First-principles data

Task: estimate the r2SCAN result for a Si dangling bond (backed by three O) with added H near the interface of SiO2 on Si(111) (distance from interface 2 into the amorphous SiO<sub>2</sub>: 4.8 Å) (remark: one site in one model; a lower structure may be missing; the same calculation in HSE06 missed its lab check).
Answer: passivation reaction energy ΔE<sub>r</sub> (products minus reactants, H<sub>2</sub> molecules as the atom reservoir, E<sub>F</sub> at mid-gap of Si) -1.95 eV

Q: What does HISS give for a missing gallium atom with 3 added H near the interface of amorphous Al<sub>2</sub>O<sub>3</sub> on amorphous InGaZnO<sub>4</sub> (distance from interface 1 into the amorphous InGaZnO<sub>4</sub>: 0.4 Å) (remark: one site in one model; includes a wider rearrangement of the stack; not checked against measurements)?
A: The passivation reaction energy at the midgap Fermi level of amorphous InGaZnO<sub>4</sub>, chemical potential set by H<sub>2</sub> molecules (negative if exothermic) is -6.17 eV.

Task: estimate the HSE06 result for an O vacancy with added H near the interface of amorphous SiO2 on amorphous InGaZnO4 (3.3 Å into the amorphous InGaZnO4 from interface 1) (remark: one site in one model; includes a wider rearrangement of the stack; a lower structure may be missing; the passivant doesn't stay bonded at the defect; its depth differs with its charge; not checked against measurements).
Answer: passivation reaction energy at the midgap Fermi level of amorphous InGaZnO<sub>4</sub>, chemical potential set by H<sub>2</sub> molecules (negative if exothermic) -1.54 eV